Task: estimate the MEAM (force field) result for L12 trinickel aluminide.
Answer: volume 11.4 Å³ per atom

Q: What does r2SCAN give for a two-dimensional crystal of orthorhombic ScSeCl in Pmmn (1-layer)?
A: The electron affinity is 4.51 eV.

Q: What does HSE06+D3(BJ) give for Ni substituting for Nb (Ni_{Nb}) in 1T-niobium disulphide (on 1 of 9 sublattice sites)?
A: The substitution energy is 2.93 eV.

Q: What does SOGGA give for Zr substituting for Ba (Zr_{Ba}) in cubic barium disilicide (on 1 of 8 sublattice sites) (remark: doubtful)?
A: The net spin moment of the cell is 0.499 μB and the largest spin moment on one atom is 0.154 μB.

Task: estimate the SevenNet-0 (machine-learned potential) result for Ta substituting for Sn (Ta_{Sn}) in delta-SnAu (on 1 of 16 sublattice sites).
Answer: substitution energy 1.69 eV

Task: estimate the r2SCAN+rVV10 result for the (10-10) face of rhombohedral sodium lutetium oxide (NaLuO2) in R-3m (5.7 Å thick film).
Answer: surface energy 2.36 J/m²

Task: estimate the PBEsol result for orthorhombic Pd6TeS in Amm2.
Answer: lattice constant a 5.753 Å, lattice constant b 7.953 Å, lattice constant c 5.632 Å, density 10.29 g/cm³, mean distance to the nearest neighbour 2.395 Å and mean distance from Te to its 6 nearest neighbours 2.527 Å

Q: What does r2SCAN-L give for a neutral Ni monovacancy (V_{Ni}) in tetragonal intermetallic Pt3NiAl4 in P4/mmm (pure-element reservoirs, 32-atom supercell) (remark: doubtful: it includes the strain energy of another functional's geometry)?
A: The formation energy is 0.86 eV.

Task: estimate the r2SCAN+D3(BJ) result for the neutral Zr self-interstitial (Zr_{i}) in orthorhombic zirconium titanium arsenide (Zr3Ti4As4) in Immm (supercell of 33 atoms).
Answer: density of states within about 0.4 eV of the Fermi level 0.548 states/eV per atom

Q: What does PET-OMat-S (machine-learned potential) give for tetragonal intermetallic RhNiCu2 in I-4m2 (remark: without LO-TO splitting)?
A: The highest zone-center phonon is 255 cm⁻¹.

Q: What does r2SCAN give for a thin film exposing the (010) face of intermetallic TaWMo2 (about 9 Å thick, orientation given in the ordered crystal's axes, with ruthenium in place of the outermost molybdenum)?
A: The computed band gap is 0.00 eV.

Q: What does rMS-RPBEl give for Ag substituting for Pt (Ag_{Pt}) in cubic intermetallic Fe2Pt in Fd-3m (on 1 of 8 sublattice sites) (remark: doubtful: it includes the strain energy of another functional's geometry)?
A: The substitution energy is 1.11 eV.